| Crystal | Space group | Case | Method | Remark | Surface energy [J m-2] |
|---|---|---|---|---|---|
| ScYN2 | P4/mmm | (110) surface, 4.7 Å film | SevenNet-l3i5 (machine-learned potential) | - | 0.79 |
| HfSi | P63/mmc | (10-10) surface, 15.9 Å film | WC | doubtful: it includes the strain energy of another functional's geometry | 1.49 |
| TaVC2 | P4/mmm | (110) surface, 6.5 Å film | PET-OMAD-S (machine-learned potential) | - | 1.48 |
| RbF | Fm-3m | (001) surface, 10.9 Å film | PBE | - | 0.16 |
| (010) TiTaAl$_4$ surface | Amm2 | 3.9 Å film | PBE | - | 1.97 |
| HfMnGe | P-62m | (10-10) surface, 22.6 Å film | r2SCAN | doubtful: it includes the strain energy of another functional's geometry | 2.41 |
| (110) Li$_2$ClBr surface | P4/mmm | 21.4 Å film | PBE+D3(BJ) | - | 0.28 |
| (100) NbAsP surface | C2/m | 4.0 Å film | r2SCAN | - | 1.92 |
| (110) chalcopyrite silver thiogallate surface | I$\bar{4}$2d | 4.1 Å film | rSCAN | doubtful: it includes the strain energy of another functional's geometry | 0.39 |
| Cu2SnS3 | Cc | (010) surface, 17.1 Å film | PBE | doubtful: it includes the strain energy of another functional's geometry | 0.46 |
| (10$\bar{1}$0) NbMo$_2$ surface | P$\bar{3}$m1 | 3.9 Å film | r2SCAN | - | 3.00 |
| (001) epsilon-FeSi-type nickel monosilicide surface | - | 8.9 Å film | MACE-MPA-0 (machine-learned potential) | - | 1.24 |